MoSi$_2$(110) surface step SiF$_2$CH$_3$(a) → SiFCH$_3$(a) + F(a) (tetragonal phase, Mo/Si-terminated); rev-vdW-DF2; Si-F separation at the saddle point for the dissociating bond: 2.73 Å; ν‡ (magnitude of the imaginary frequency, fixed slab): 41 cm⁻¹; Bader charge on the adsorbate in the transition state (net): -0.78 e; ZPE(TS) − ZPE(reactant state): -0.04 eV
amorphous phase of In-Ga-Zn-O with 10:1:1 cation stoichiometry, O atom (bonded to 2 In and 1 Zn at 1.99 to 2.08 Å), defect-free, quenched sample 5; r2SCAN with semicore states (remark: such values missed their lab check; a learned potential made the glass); ¹⁷O quadrupolar coupling constant C_Q: 4.74 MHz